First-principles data

According to HSE, Cs3 Pd2 Rb1 Se1 Te3 (P1, No. 1) (remark: doubtful: it includes the strain energy of another functional's geometry) has an enthalpy of mixing ΔH_mix from the C2 end members Cs3RbPd2Te4 and Cs3RbPd2Se4 of 8.055 meV atom⁻¹.